Calculated properties

With DFT (PBEsol), we obtain for Mn solute diffusion in the bcc Mo lattice (remark: the same calculation in r2SCAN missed its lab check) an energy penalty for substitutional occupancy by Mn relative to its most stable state there of 0.00 eV and a substitutional manganese–molybdenum vacancy pair energy relative to the most stable manganese state there of 2.95 eV.